DFT results

Crystal, Symmetry, Theory, Remark, Magnetic moment [μB per atom]
hexagonal ScAl2B6, P6/mmm, r2SCAN meta-GGA, -, 0.00
hexagonal Zn2Ge3O8, P6_3mc, r²SCAN+U, -, 0.00
aragonite CaCO3, Pnma, HSE06 hybrid DFT, -, 0.00
rhombohedral Y5Ti3N8, R-3m, r2SCAN meta-GGA, -, 0.00
tetragonal Pr2MgNi2, P4/mbm, r2SCAN meta-GGA, 4f moments left out, 0.00
LiNbO3-type ZnTiO3, R3c, r²SCANh, -, 0.00
tetragonal Ag2HgGeS4, I-42m, r²SCAN+rVV10, -, 0.00
rhombohedral ZnSbAs, R3m, rev-vdW-DF2, -, 0.00